compound; space group; system; method; remark; surface formation energy [J/m²]
spinel Na2WO4; -; (310)-oriented surface; r²SCAN; -; 0.60
Y12AuTa3O28; P2; (101)-oriented surface; r²SCAN; -; 1.05
Ca4PrTb3Al4Te16; P1; (100) surface; r2SCAN+rVV10; may be polar; 0.53
Sc7TiV7O28(CO4); Fmm2; (100)-oriented surface; r²SCAN; -; 0.50
Ba3UO6; R-3; (01-12)-oriented surface; r2SCAN+rVV10; -; 0.78
SrZn5; P6/mmm; (11-21)-oriented surface; r²SCAN; -; 0.91
La3Ni8P8; P4/mmm; (001) surface, no spin; r²SCAN; -; 0.69
Au4HgSb12; Im-3; (321)-oriented surface; r²SCAN; -; 0.43
KScHf3CN4; R3m; (0001)-oriented surface; r²SCAN; may be polar; 1.80
ZrVIr; Amm2; (100)-oriented surface; r²SCAN; -; 2.65
Ti2Fe3Zn; P-3m1; (01-12)-oriented surface; r²SCAN; -; 2.05
Y3Pd4; R-3; (14-50) surface; r²SCAN; -; 1.18
MgRhSb; Pnma; (201)-oriented surface; r2SCAN+rVV10; -; 1.13
RbTbS2; R-3m; (0001)-oriented surface; r²SCAN; -; 0.53
Ba3SrTe2Se2; Pm; (10-1)-oriented surface; r2SCAN+rVV10; -; 0.41
TiFeCo; Imma; (301)-oriented surface; r²SCAN; -; 2.65